Calculated properties

- orthorhombic Al₄Cu₂NiPt (space group Pmmm, #47): WC density of states within about 0.2 eV of the Fermi level 0.233 states/eV per atom